Task: estimate the r²SCAN result for CsYMnBr6 (P312, #149).
Answer: largest local spin magnetic moment μ_spin 4.622 Bohr magnetons

Task: estimate the PBEsol result for the HfFeIrGa(110) surface (F-43m, #216) (thickness t = 8.7 Å).
Answer: net magnetization 0.19 μB/atom

Task: estimate the rVV10 result for Sb substituting for In (6-fold site) in In3Se4 (R-3m) (1 in 12).
Answer: energy of substitution 0.86 eV

Q: What does r2SCAN+rVV10 give for substitutional Sn on the Ga site (Sn_Ga) (next to 8 Ga, 2 Mg and 2 Zn) in ordered Mg0.5Zn0.5Ga3 (P4/mmm, #123) (1 in every 24 substituted)?
A: The DOS within ~0.4 eV of EF is 0.328 states/eV per atom.

Task: estimate the PET-MAD-S 1.6+D3(BJ) (machine-learned potential) result for NaAuI3 (C2/m, #12).
Answer: VRH shear modulus G 3.90 GPa, E_VRH 10.81 GPa, Poisson's ratio νH in the Hill approximation 0.385, longitudinal sound speed in the polycrystalline material 1.897 km s⁻¹, transverse acoustic velocity vT in polycrystalline form 0.822 km s⁻¹ and elastic Debye temperature θD 84.88 K

Q: What does MS-B86bl give for the (010) surface of Au2Ag3 (Immm) (6.1 Å film) (remark: doubtful: it includes the strain energy of another functional's geometry)?
A: The surface energy γ is 0.97 J/m2.

Task: estimate the HSE06+D3 result for Se substituting for I (site 1 of 2) in NbBr2I2 (Immm) (1 in 16).
Answer: calculated maximum bandgap in the neighbourhood of the Fermi energy 1.397 eV, calculated ε(lowest unoccupied) − ε(highest occupied) 1.397 eV, M_tot per cell 1 Bohr magnetons and largest local spin magnetic moment μ_spin 0.406 Bohr magnetons

Q: What does PBEsol give for MnFe3PdNi5 (Pmm2) (remark: doubtful: the cell and its end members may not have kept one structure)?
A: The ΔH_mix relative to Fe4PdNi5 (Pmmm) and Mn4PdNi5 (Pmmm) is 14.98 meV/atom.

Q: What does HSE06 give for a neutral Cu monovacancy (V_Cu) in YCu3Al2 (P6/mmm, #191) (36-atom supercell, elemental reference states) (remark: doubtful: it includes the strain energy of another functional's geometry)?
A: The defect formation enthalpy ΔHf is 1.51 eV.

Q: What does r²SCAN give for the (010) surface of BaCu2Si (Pmmn) (13.1 Å film)?
A: The average nearest-neighbor distance ⟨dNN⟩ is 2.568 Å, the height difference between the highest and lowest nuclei in the film is 11.92 Å and the shortest nearest-neighbor distance is 2.336 Å.

Task: estimate the r²SCAN result for the (11-20) surface of HfNiP (P63/mmc) (7.4 Å film).
Answer: surface energy γ 2.25 J/m2

Task: estimate the r²SCAN result for the Pt2CuAl(100) surface (I4/mmm, #139) (thickness t = 4.0 Å).
Answer: surface energy γ 1.97 J/m2

Q: What does PET-OMat-S (machine-learned potential) give for Fe3PtNi3 (I4mm, #107) (remark: doubtful: it relaxed to a cell whose proportions differ from the given one's by over 8%)?
A: The volume is 12.0 A^3/atom.

Task: estimate the r²SCAN result for substitutional Ga on the Si site (Ga_Si) (site 2 of 5) in ordered SnSi2.5Ge0.5C3 (Cm, #8) (with 20% gallium).
Answer: DOS within ~0.4 eV of EF 0.151 states/eV per atom

Task: estimate the r2SCAN+rVV10 result for neutral antisite S on the Se sublattice (S_Se) in ordered W0.25Mo0.75S1.5Se0.5 (Imm2, #44) (supercell size: 24 atoms).
Answer: avg. 1NN radial relaxation around the defect (+ outward, − inward) -0.023 Å and largest host-atom relaxation distance 0.024 Å

Q: What does r²SCAN give for a neutral Pd monovacancy (V_Pd) (site 4 of 4) in Nb2Pd9Bi (P4/mmm, #123) (supercell size: 24 atoms)?
A: The avg. 1NN radial relaxation around the defect (+ outward, − inward) is -0.026 Å and the largest host-atom relaxation distance is 0.258 Å.

Task: estimate the PBEsol result for Hf2ZrCr2N5 (R-3m, #166).
Answer: DOS within ~0.4 eV of EF 0.379 states/eV per atom, spin polarization near EF 9.91 % and largest local spin magnetic moment μ_spin 2.150 Bohr magnetons

Task: estimate the MACE-MPA-0 (machine-learned potential) result for neutral antisite Hf on the Ti sublattice (Hf_Ti) (site 1 of 4) in HfZrTi4N6 (P3m1, #156) (48-atom supercell, elemental reference states).
Answer: defect formation enthalpy ΔHf 0.04 eV

Task: estimate the PBEsol result for ZrVN2 (P3m1).
Answer: E_form -1.46 eV per atom

Task: estimate the rVV10 result for a 2D slab of AgHS (Aem2, #39) (number of layers: 1).
Answer: ionization energy 5.54 eV

Task: estimate the r²SCAN result for the ScAgCuIn(110) surface (F-43m, #216) (thickness t = 13.8 Å).
Answer: average nearest-neighbor distance ⟨dNN⟩ 2.808 Å, height difference between the highest and lowest nuclei in the film 11.81 Å and shortest nearest-neighbor distance 2.730 Å

Task: estimate the r²SCAN result for substitutional Ni on the Pt site (Ni_Pt) in Zr3Pt2AuAl3 (P31m, #157) (1 in every 6 substituted).
Answer: cell parameter a 6.814 Å, unit-cell parameter c 3.994 Å, mean dopant–neighbour distance over the 9 closest atoms 2.713 Å and volume change per atom -1.097 %

Q: What does HISS give for neutral antisite Ti on the Sn sublattice (Ti_Sn) in Ti4SnC2Se (P-6m2, #187) (supercell size: 32 atoms)?
A: The DOS within ~0.4 eV of EF is 0.354 states/eV per atom.

Task: estimate the PBEsol result for the NbFeGe(010) surface (Pnma, #62) (thickness t = 3.8 Å).
Answer: ionization energy 4.50 eV